We ran r2SCAN shifted to the HSE06 gap on ThCr2Si2-type Cu2BaS2 and found that its refractive index n (λ → ∞) is 2.75, its ε_∞ is 7.56, its n at 589 nm is 2.87, its birefringence in the long-wavelength limit is 0.024, its birefringence value (Δn) at λ = 589 nm is 0.365 and its direct optical absorption onset E_onset at 1 μm⁻¹ is 1.45 eV.
We ran r2SCAN+rVV10 shifted to the HSE06 gap on InIBr (C2) and found that its refractive index n (λ → ∞) is 2.13, its ε_∞ is 4.53, its n at 589 nm is 2.26, its birefringence in the long-wavelength limit is 0.189, its birefringence value (Δn) at λ = 589 nm is 0.252 and its reciprocal dispersive power is 11.